{"compound": "CoCu", "space_group": "P4/nmm", "method": "MACE-MPA-0 (machine-learned potential)", "remark": "without LO-TO splitting", "top optical phonon [cm-1]": 231}
{"compound": "Li₃As", "space_group": "P6₃/mmc, no. 194", "system": "(0001) surface, thickness t = 11.7 Å", "method": "G0W0+BSE", "binding energy of the lowest direct exciton [eV]": 0.464, "energy of the lowest bright exciton [eV]": 2.165}
{"compound": "TiVMoPt", "space_group": "F4̄3m, no. 216", "system": "(110) surface, thickness t = 4.3 Å", "method": "MS0", "density of states within about 0.2 eV of the Fermi level [states/eV per atom]": 1.024}
{"compound": "FePd2Cu", "space_group": "I4/mmm", "method": "EAM (force field)", "elastic constant C44 [GPa]": 78.28, "Poisson's ratio (Hill average)": 0.370, "longitudinal speed of sound in a polycrystal [km/s]": 4.668, "transverse speed of sound in a polycrystal [km/s]": 2.118, "elastic Debye temperature [K]": 299.2}
{"compound": "MgI₂", "space_group": "P3m1, no. 156", "system": "sulfur replacing iodine (S_I) (site 3 of 6), 1 out of 24", "method": "r²SCAN+D3(BJ)", "net spin moment of the cell [μB]": 1, "largest spin moment on one atom [μB]": 0.577}
{"compound": "Ba₂AuInO₄", "space_group": "P4/mmm, no. 123", "system": "neutral barium monovacancy (V_Ba), 32-atom simulation cell", "method": "r²SCAN+rVV10", "remark": "doubtful: the moment doesn't fit the electron count, so bands are partly filled on this k-mesh", "net spin moment of the cell [μB]": 1.778, "largest spin moment on one atom [μB]": 0.160}
{"compound": "BaHfS3", "space_group": "R-3c", "system": "(10-10) surface, 4.1 Å film", "method": "vdW-DF-C09", "remark": "doubtful: it includes the strain energy of another functional's geometry", "surface energy [J/m2]": 0.7}
{"compound": "KAgCl3", "space_group": "C2/c", "system": "neutral Cl vacancy (2-fold site), 30-atom cell", "method": "r²SCAN+D3(BJ)-ATM", "largest spin moment on one atom [μB]": 0.223}
{"compound": "Rb2SbF5", "space_group": "Cmcm", "system": "(001) surface, 10.2 Å film", "method": "hybrid DFT (HSE06)", "electron affinity [eV]": 1.3}
{"compound": "Mg₂Cd₃HgTe₆", "space_group": "P3m1, no. 156", "system": "neutral magnesium monovacancy (V_Mg) (site 2 of 2), 36-atom simulation cell, with respect to the elemental phases", "method": "BEEF-vdW", "defect formation energy [eV]": 3.6}
{"compound": "Cu₂GeSSe₂", "space_group": "Cmc2₁, no. 36", "system": "(100) surface, thickness t = 5.8 Å", "method": "DFT (r2SCAN)", "ionization energy [eV]": 5.2}
{"compound": "Mg₂PtSn", "space_group": "P4/mmm, no. 123", "method": "DFT (r2SCAN)", "energy of formation [eV/atom]": -0.5}